Calculated properties

- LaRhNiSnSb (Cmme), In substituting for Sb, 1 in 6: DFT-HSE06 (remark: doubtful: it includes the strain energy of another functional's geometry) ΔE_sub 1.1 eV
- TaWS4 (Pmmn, #59), vanadium incorporated on the tantalum sublattice, 1/4 substitution: vdW-DF-C09 ΔE_sub 0.5 eV
- Hf5Si3 (P63/mcm, #193), calcium incorporated on the hafnium sublattice (15-fold site), 1/20 substitution: DFT-r2SCAN ΔE_sub 1.4 eV
- La2PtCu3Al4 (C222, #21), lead incorporated on the aluminum sublattice (site 2 of 3), 1/12 substitution: DFT-HSE06 ΔE_sub 0.3 eV
- Ca2TeF2 (I4/mmm, #139), sodium incorporated on the calcium sublattice, 1/10 substitution: WC ΔE_sub 2.2 eV
- hexagonal InGaO3, yttrium incorporated on the indium sublattice, 1/6 substitution: MACE-MPA-0 (machine-learned potential) ΔE_sub -4.8 eV
- NaTl2AlF6 (Fm-3m, #225), zinc incorporated on the thallium sublattice, 1/8 substitution: r2SCAN+D3(BJ) ΔE_sub 2.4 eV
- Co2AgCu (I4/mmm, #139), palladium incorporated on the copper sublattice, 1/9 substitution: DFT-PBEsol ΔE_sub -0.2 eV